First-principles data

Formula	Symmetry	Case	Method	Remark	Result	expt.
AlMo2WN4 (11-20)	P3m1, #156	7.4 Å thick layer	GGA-PBEsol	doubtful: a missing or small moment may come from starting with too little spin, or none	electronic density of states near the Fermi level (within about 0.2 eV) 0.334 states/eV per atom	-
Sn2Te5 (100)	C2/m, #12	11.7 Å thick layer	HISS	-	electron affinity (EA) 3.65 eV	-
FeB-type HfSi (001)	Pnma, #62	10.4 Å thick layer	GGA-PBEsol	-	work function 4.09 eV	-
CdCu2SiS2Se2	Fmm2, #42	-	HISS	-	average electron effective mass 0.20 m_0	-
ZnCd3Se2Te2	Pmm2, #25	indium at the cadmium position (site 1 of 3), on 1 of 12 sublattice sites	HSE	-	theoretical maximum gap around the Fermi energy 1.097 eV; theoretical ε(lowest unoccupied) − ε(highest occupied) 0.000 eV	-
stannite Cu2ZnGeSe4	I-42m	Al substituting for Zn, 1 in 4	HSE	-	theoretical maximum gap around the Fermi energy 0.447 eV; theoretical ε(lowest unoccupied) − ε(highest occupied) 0.000 eV	undoped Cu2ZnGeSe4 (tetragonal): band gap 1.63 eV
Mg5Bi	R32	(10-10) surface, 9.6 Å film	HSE03	-	theoretical energy band gap 0.00 eV	-
LiKS (11-20)	P6_3/mmc, #194	6.2 Å thick layer	BEEF-vdW	-	electron affinity (EA) 2.56 eV	-